DFT results

According to r2SCAN+rVV10, a single Mo adatom on Ru(0001) with Ni in a quarter of its top layer (remark: the added element's arrangement is assumed) has a shortest interatomic distance to Ru at the equilibrium adsorption site (lowest in energy) of 2.33 Å, a h$_{ad}$ at the global-minimum site (zero at the clean surface's outermost atom) of 1.67 Å, an atoms-in-molecules (AIM) charge at the lowest-energy site of 0.50 e and a magnitude of the adatom's Hirshfeld magnetic moment (spin only) at the lowest-energy site of 0.00 μ_B.